DFT (r2SCAN) run on white tin (Sn) finished: N(E) within ~0.2 eV of EF = 0.464 states/eV per atom, Fermi-surface average of vF = 13.02 10⁵ m/s